Within HSE03, GaRh₄Sc₃ (space group R-3m) (remark: doubtful: the average over energy may be far from the value at the Fermi level itself, and can even change the other way) is found to have a density of states within about 0.4 eV of the Fermi level of 0.225 states/eV per atom.
The Pd_Co defect (next to 3 Co and 5 Ni) in Ni₅Co₅Y₂ (space group Pmmm) (1 in 10) was studied in DFT (PBEsol), where its density of states within about 0.4 eV of the Fermi level equals 1.237 states/eV per atom, its spin polarisation near the Fermi level equals -50.90 %, its net spin moment of the cell equals 15.73 μB and its largest spin moment on one atom equals 1.519 μB.
The neutral V_Sb defect (site 1 of 2) in Sn₅AuSb₄ (space group I4/mmm) (30-atom cell) was studied in r2SCAN meta-GGA, where its density of states within about 0.4 eV of the Fermi level equals 0.474 states/eV per atom.
The neutral Sc_Cu defect in AlCu₄Sc (space group F-43m) (24-atom cell) was studied in optB88-vdW, where its density of states within about 0.4 eV of the Fermi level equals 0.415 states/eV per atom.